DFT results

1. rhombohedral Ba2LaRuO6 (R-3, No. 148), neutral antisite La on the Ba sublattice, 30-atom simulation cell: HSE12s (remark: not the ground state) theoretical gap between filled and empty levels 0.455 eV, net spin moment of the cell 8 μB, largest spin moment on one atom 1.993 μB
2. CuCo2As2O8 (P-1), Ge substituting for As, 1 in 8: DFT-PBEsol theoretical gap between filled and empty levels 0.000 eV
3. tetragonal Cs2CuBrCl6 (I4/mmm, No. 139), substitutional Se impurity at the Br site, 1 out of 4: DFT (LDA) (remark: doubtful) theoretical gap between filled and empty levels 0.000 eV
4. monoclinic ordered Ge0.75Si0.25 (P2_1/m, No. 11), substitutional P impurity at the Ge site (site 1 of 3), 1 out of 48: GFN1-xTB (tight binding) theoretical gap between filled and empty levels 0.000 eV
5. tetragonal InAl5As6 (P-4m2, No. 115), substitutional Ge impurity at the Al site (site 2 of 3), 20% Ge doping: DFT-HSE06 theoretical gap between filled and empty levels 0.000 eV
6. LiZnBO3 (P-1), Ge substituting for B (site 2 of 2), 1 in 8: PBE0 theoretical gap between filled and empty levels 2.862 eV, net spin moment of the cell 1 μB, largest spin moment on one atom 0.128 μB
7. orthorhombic AgCrTiS4 (I2_12_12_1, No. 24), substitutional Ta impurity at the Ti site, 1 out of 4: DFT-HSE06 (remark: doubtful: the moment doesn't fit the electron count, so bands are partly filled on this k-mesh) theoretical gap between filled and empty levels 0.000 eV, net spin moment of the cell 11.5 μB, largest spin moment on one atom 3.055 μB
8. SnSi4 (C2/c), P substituting for Si (site 2 of 4), 1 in 24: DFT-PBEsol theoretical gap between filled and empty levels 0.000 eV
9. triclinic ordered In1.5Al1.5N2P (P1, No. 1), substitutional S impurity at the P site (next to 4 Al), 1 out of 4: rev-vdW-DF2 theoretical gap between filled and empty levels 0.000 eV
10. orthorhombic CoPO4 (cobalt(III) phosphate) (Pnma, No. 62), substitutional Mg impurity at the Co site, 1 out of 8: DFT-PBEsol (remark: not the ground state; doubtful: the moment doesn't fit the electron count, so bands are partly filled on this k-mesh) theoretical gap between filled and empty levels 0.000 eV
11. SrSnO3 (Imma), Ir substituting for Sn, 1 in 6: DFT-HSE06 theoretical gap between filled and empty levels 1.669 eV, net spin moment of the cell 1 μB, largest spin moment on one atom 0.588 μB
12. Cu2ZnSnS4 (P-42c), neutral Sn vacancy, 32-atom cell: DFT-PBEsol theoretical gap between filled and empty levels 0.000 eV